Computed values

hybrid DFT (HSE06) gives N on O's site with added F near the interface of amorphous Al2O3 on amorphous InGaZnO4 (0.2 Å into the amorphous InGaZnO4 from interface 1) (remark: one site in one model; shallow levels aren't counted; includes a wider rearrangement of the stack; its depth differs with its charge) a thermodynamically stable charge state with EF at the valence band maximum of amorphous InGaZnO4 of 6 e and a defect charge state with the Fermi level at the conduction band edge of amorphous InGaZnO4 of -2 e.